DFT results

LDA gives Mg3RhCu2 (P4/mmm) a density of electronic states g(E) within roughly 0.2 eV on either side of the Fermi level of 0.322 states/eV per atom, a polycrystalline shear modulus in the Voigt-Reuss-Hill approximation of 42.77 GPa, an E_VRH of 112.0 GPa, an elastic modulus C11 of 126.5 GPa, an elastic modulus C12 of 93.05 GPa and an elastic modulus C13 of 83.14 GPa.
LDA+SOC gives Hf2Si2TeSe (P4mm) a density of electronic states g(E) within roughly 0.2 eV on either side of the Fermi level of 0.091 states/eV per atom.
MVS gives Zn5Ag3 (Cmmm) a density of electronic states g(E) within roughly 0.2 eV on either side of the Fermi level of 0.240 states/eV per atom.
r²SCAN predicts that AlMn2LaMg (I-4m2) (remark: doubtful: it relaxed to a cell whose proportions differ from the given one's by over 8%) has a density of electronic states g(E) within roughly 0.2 eV on either side of the Fermi level of 0.793 states/eV per atom, a spin polarization around the Fermi energy of -12.08 %, a polycrystalline shear modulus in the Voigt-Reuss-Hill approximation of 17.32 GPa, an E_VRH of 46.42 GPa, an elastic modulus C11 of 55.25 GPa and an elastic modulus C12 of 45.92 GPa.
HSE gives Mo7Ta (Cmmm) a density of electronic states g(E) within roughly 0.2 eV on either side of the Fermi level of 0.438 states/eV per atom.
r²SCAN gives Ge3Si2C (I-4m2) (-1% biaxial strain in the (001) plane) a density of electronic states g(E) within roughly 0.2 eV on either side of the Fermi level of 0.025 states/eV per atom, an E_strained − E_unstrained of 2.333 meV atom⁻¹ and a half-trace of the in-plane stress tensor (compression negative) of -2.021 GPa.
r²SCAN predicts that WS (P-6m2) has a density of electronic states g(E) within roughly 0.2 eV on either side of the Fermi level of 0.817 states/eV per atom and an avg. Fermi velocity vF of 5.788 10⁵ m/s.
r2SCAN+SOC predicts that Pb2ZnCdSb4 (I-4) has a density of electronic states g(E) within roughly 0.2 eV on either side of the Fermi level of 0.098 states/eV per atom.
GGA-PBEsol gives AuPdZr4 (P4/mmm) a density of electronic states g(E) within roughly 0.2 eV on either side of the Fermi level of 0.535 states/eV per atom, a polycrystalline shear modulus in the Voigt-Reuss-Hill approximation of 49.19 GPa, an E_VRH of 131.4 GPa, an elastic modulus C11 of 205.1 GPa, an elastic modulus C12 of 85.77 GPa and an elastic modulus C13 of 117.7 GPa.
LDA predicts that δ′-Ti2N (I41/amd) has a density of electronic states g(E) within roughly 0.2 eV on either side of the Fermi level of 0.433 states/eV per atom.
PBEsol+SOC predicts that Cu3Au-type Pt3Mn ((111)-plane biaxial strain: +2%) has a density of electronic states g(E) within roughly 0.2 eV on either side of the Fermi level of 0.873 states/eV per atom, a maximum atom-resolved spin moment of 3.748 μB and a maximum magnitude of the site-projected orbital moment of 0.013 μB. Experimentally, unstrained Pt3Mn (Cu3Au type, Pm-3m) has an ordered moment of 3.6 μB (for Mn, 77 K, atomically ordered).
GGA-PBEsol predicts that Ru3V2 (I4/mmm) has a density of electronic states g(E) within roughly 0.2 eV on either side of the Fermi level of 0.894 states/eV per atom, a polycrystalline shear modulus in the Voigt-Reuss-Hill approximation of 103.4 GPa, an E_VRH of 274.7 GPa, an elastic modulus C11 of 399.5 GPa, an elastic modulus C12 of 201.1 GPa and an elastic modulus C13 of 204.4 GPa.